DFT results

- WMoS2Se2 [Cm], under biaxial strain of -0.75% in the (100) plane: GFN1-xTB (tight binding) (remark: doubtful: it relaxed to a cell whose proportions differ from the given one's by over 8%) atomic volume 17.9 Å³ per atom